DFT results

| Compound | Functional | Remark | Hole barrier from β-Ga₂O₃ into β-Al₀.₇₅Ga₁.₂₅O₃ [eV] |
|---|---|---|---|
| interface of β-Ga₂O₃ with β-Al₀.₇₅Ga₁.₂₅O₃, (001) orientation, at the in-plane lattice constant of β-Ga₂O₃ | a dielectric-dependent hybrid + SOC | this method failed a lab check: barrier for holes | 0.040 |